## a-HfO2 with a surface OH coverage of 6.7 per nm², tetrakis(dimethylamido)hafnium adsorbed on a full inhibitor layer of butanoic acid (bound by nPrCOOH + OH* → C4H7O2* + H2O; 5.0 per nm²), less one molecule per cell,, cell footprint 1.19 nm²
rev-vdW-DF2//r2SCAN+rVV10 results
remark: not checked against measurements; one patch of a glass that a learned potential made
adsorption energy for molecular (undissociated) adsorption, negative if favourable: -0.72 eV

## amorphous MoO3 surface bearing 4.1 OH groups per square nanometer, a model of the native oxide on Mo metal, reaction O-H* + HfCl4 → O-HfCl3* + HCl at a full inhibitor layer of bis(dimethylamino)dimethylsilane (bound by SiMe2(NMe2)2 + H* → SiC4H12N* + C2H7N; 2.0 per nm²), less one molecule per cell,, cell footprint 1.46 nm²
r2SCAN+rVV10 results
remark: an unconfirmed saddle; one patch of a glass that a learned potential made
Bader net atomic charge of the reacting H at the saddle point: 0.50 e
Bader net atomic charge of the reacting Hf at the saddle point: 2.52 e
Bader net atomic charge of the reacting Cl at the saddle point: -0.54 e

## clean rhodium (111) surface, bis(ethylcyclopentadienyl)ruthenium adsorbed on a full inhibitor layer of butanethiol (bound by BuSH → C4H9S* + ½ H2; 7.0 per nm²), surface cell area 0.99 nm², p = 10 Pa
transition-state theory on rev-vdW-DF2//r2SCAN+rVV10 results
remark: not checked against measurements; its electronic state is in doubt; r2SCAN+rVV10's magnetism here may be an artefact; with estimated vibrations
log10(equilibrium coverage) of the molecularly adsorbed species at 250 °C, as a fraction of sites and with reactions neglected: -10.1

## clean NiAl(110) surface, reaction Ru(EtCp)2 → Ru(EtCp)* + EtCp* (Ru(EtCp)2 = bis(ethylcyclopentadienyl)ruthenium), surface cell area 0.92 nm², p = 10 Pa
transition-state theory on rev-vdW-DF2//r2SCAN+rVV10 results
remark: this method missed its lab check on sticking probabilities; a lower path may exist; crowded by its periodic images; the product can fall back, so it assumes a further step that takes 1 s; with estimated vibrations
log10(r_net / s⁻¹) per site at 150 °C, competing reactions neglected: -12.4
log10(r_net / s⁻¹) per site at 250 °C, competing reactions neglected: -11.0
log10(r_net / s⁻¹) per site at 350 °C, competing reactions neglected: -11.3
log10(r_net / s⁻¹) per site at 450 °C, competing reactions neglected: -11.6

## amorphous Si2N2O functionalized with NH2 at 1.7/nm², OH at 3.4/nm² and NH at 3.4/nm², reaction O-H* + Ru(PhEt)(Et-chd) → O-Ru(PhEt)(Et-chd·H)* (Ru(PhEt)(Et-chd) = (1-ethyl-1,4-cyclohexadiene)(ethylbenzene)ruthenium), cell footprint 1.18 nm²
rev-vdW-DF2//r2SCAN+rVV10 results
remark: r2SCAN+rVV10 missed its lab check on barriers; a lower path may exist; its edge-sharing tetrahedra may be unusually reactive; one patch of a glass that a learned potential made; the slab has a lower form
activation energy Ea referenced to the adsorbed state: 1.53 eV
TS energy relative to separated reactants: 0.70 eV

## clean TiN(100) surface, reaction PC4H10O3* → C4H8 + PH2O3* at a full inhibitor layer of butylphosphonic acid (bound by BuPO3H2 → PC4H10O3* + ½ H2; 5.6 per nm²), cell footprint 1.78 nm²
r2SCAN+rVV10 results
remark: this method missed its lab check on layers' densities and losses; other bonds change too; the products may lie far above their lowest places
ΔE_rxn (adsorbed products): 1.49 eV

## bare Cu(110), MoCl5 adsorbed on a full inhibitor layer of aniline (bound by aniline → C6H6N* + ½ H2; 3.7 per nm²), 1.08 nm² cell
transition-state theory on r2SCAN+rVV10 results
remark: not checked against measurements; each molecule is taken to wait as the bound ion; it binds more strongly between the inhibitors; the adsorbed precursor is ionized, so this holds only at about one per cell; with estimated vibrations
Arrhenius E_des for intact molecular desorption at 400 °C: 1.41 eV
log10 of the frequency factor for molecular desorption in s⁻¹ at 400 °C: 16.8
log10 k_des (k_des in s⁻¹) for desorption of the intact molecule at 250 °C: 3.2
log10 k_des (k_des in s⁻¹) for desorption of the intact molecule at 400 °C: 6.3
log10 k_des (k_des in s⁻¹) for desorption of the intact molecule at 550 °C: 8.2

## methyl-terminated amorphous SiO2 with residual OH (2.8 Si-CH3 and 1.4 OH per nm²), a model of SiOCH, H2 adsorbed on a full inhibitor layer of butyltrihydroxysilane (bound by Si(nBu)(OH)3 → SiC4H11O3* + H*; 2.8 per nm²), cell footprint 1.45 nm²
transition-state theory on optB88-vdW//r2SCAN+rVV10 results
remark: r2SCAN+rVV10 missed its lab check on layers' densities and losses; one patch of a glass that a learned potential made; the slab may have a lower form
Arrhenius E_des for intact molecular desorption at 250 °C: 0.03 eV
log10 k_des (k_des in s⁻¹) for desorption of the intact molecule at 150 °C: 12.0
log10 k_des (k_des in s⁻¹) for desorption of the intact molecule at 250 °C: 12.1
log10 k_des (k_des in s⁻¹) for desorption of the intact molecule at 350 °C: 12.1
log10 k_des (k_des in s⁻¹) for desorption of the intact molecule at 450 °C: 12.1